First-principles data

La2NiPt3Ga4 (space group P-4m2, #115) / r²SCAN / absorption of a small sphere in water (400 to 700 nm): 22 μm²/μm³ / absorption of a small sphere in water (700 to 1350 nm): 6.0 μm²/μm³
NaBaScF6 (space group P-31c, #163) / r²SCAN / energy above hull: 39 meV/atom / cohesive energy: 5.34 eV/atom / density: 3.47 g/cm³
defect stannite ZnIn2Se4 / r2SCAN+rVV10 shifted to the HSE06 gap / refractive index at 589 nm (across c): 2.86 / refractive index at 589 nm (along c): 3.00
Cs2KVOF5 (space group I4mm, #107) / r2SCAN+U / magnetisation: 0.064 T
LiCeBe2H8 (space group P-3, #147) / r²SCAN / electron mass (in the ab plane): 34 m_e
ZrIn6 (space group Fm-3m, #225) / r²SCAN / nearest neighbours (Zr–In): 3.14 Å
Cs2Li2NbTe4 (space group C222, #21) / r2SCAN+rVV10 / calculated band gap: 0.00 eV
BaCaMgBi2 (space group Cmc2_1, #36) / r2SCAN+rVV10 / bulk modulus: 34 GPa
BaRhAgSn2 (space group I-4m2) / r²SCAN / permittivity at 633 nm (ε1): 0.47 / permittivity at 633 nm (ε2): 9.0
MnHfTe4 (space group P2/m, #10) / r2SCAN+rVV10 / shear modulus: 13.8 GPa / Young's modulus: 35.9 GPa / Poisson ratio: 0.30 / density: 7.12 g/cm³ / hydrostatic bulk modulus: 27.1 GPa / universal anisotropy index: 2.2
YAgNiF6 (space group P-31c, #163) / r2SCAN+U / elastic constant (C11): 105 GPa / elastic constant (C12): 69.7 GPa / elastic constant (C13): 39.1 GPa / elastic constant (C33): 37.7 GPa / elastic constant (C44): 13.1 GPa / elastic constant (C15): 3.9 GPa
Cs2Cu3F8 (space group C2/m, #12) / r2SCAN shifted to the HSE06 gap / refractive index at long wavelengths: 1.48 / electronic permittivity: 2.19 / refractive index at 589 nm: 1.49 / birefringence at long wavelengths: 0.052 / birefringence at 589 nm: 0.057 / Abbe number: 62